Computed values

HSEsol run on AlNbRhRu, (110)-cut slab, ~8 Å thick, outermost Al replaced by Ti finished: calculated energy band gap = 0.00 eV
DFT-PBEsol run on tetragonal CGa2Ru2Y (P4/mmm, no. 123) finished: average DOS within approximately ±0.4 eV of the Fermi level = 0.446 states/eV per atom
DFT-r2SCAN run on monoclinic Br4Cl2K2Nb (001) (C2/m, no. 12), d_slab = 17.7 Å finished: mean nearest-neighbor separation = 2.675 Å, separation of the film's two opposite outermost atomic planes = 15.27 Å, minimum nearest-neighbour distance = 2.361 Å
DFT-HSE06 run on Ag2SiSTe2 (Cmc21) finished: E_form = -0.22 eV atom⁻¹
N12 run on rhombohedral C3Hf4 (10-11) (R-3m, no. 166), d_slab = 11.3 Å finished: average DOS within approximately ±0.2 eV of the Fermi level = 0.674 states/eV per atom
optB88-vdW run on Ti2Nb2C3N (R-3m), (11-20) surface, 7.7 Å film finished: WF = 3.98 eV
DFT (LDA) run on cubic CaCu3O12Sn4 (Im-3, no. 204), neutral Sn vacancy, vs. pure elements, 40 atoms/cell (remark: doubtful: it includes the strain energy of another functional's geometry) finished: formation energy E_f = 5.16 eV
DFT-PBEsol run on CsSnGaF6 (P1), neutral F vacancy (site 1 of 6), 27-atom cell finished: average outward relaxation of the first-neighbor shell around the defect = -0.056 Å, largest displacement of a host atom = 0.744 Å